Simulation summary

[DFT (PBEsol)] tetragonal PtAu (P4/mmm, No. 123), under biaxial strain of -0.5% in the (110) plane: strain perpendicular to the (110) plane = 0.814 %
[DFT (PBEsol)] tetragonal MoGeSi (I4mm, No. 107), under biaxial strain of +2.4% in the (110) plane: strain perpendicular to the (110) plane = -0.848 %
[DFT (PBEsol)] tetragonal Hf2N (P4_2/mnm, No. 136), under biaxial strain of -1.2% in the (110) plane: strain perpendicular to the (110) plane = 0.718 %
[DFT (PBE)] tetragonal Sc3V3Tl2C2 (P-4m2, No. 115), under biaxial strain of +0.5% in the (110) plane: strain perpendicular to the (110) plane = -0.315 %
[DFT (PBE)] tetragonal BaSrHf2O6 (I-42m, No. 121), under biaxial strain of -2% in the (110) plane: strain perpendicular to the (110) plane = 1.148 %
[r2SCAN meta-GGA] tetragonal BaSr2Ge3O9 (P4/mmm, No. 123), under biaxial strain of +1.5% in the (110) plane: strain perpendicular to the (110) plane = -0.658 %
[DFT (PBE)] tetragonal W2CuAl5 (P4/mmm, No. 123), under biaxial strain of +0.8% in the (110) plane (remark: doubtful): strain perpendicular to the (110) plane = -0.244 %
[DFT (PBE)] rutile TiO2, under biaxial strain of +2.4% in the (110) plane: strain perpendicular to the (110) plane = -0.828 %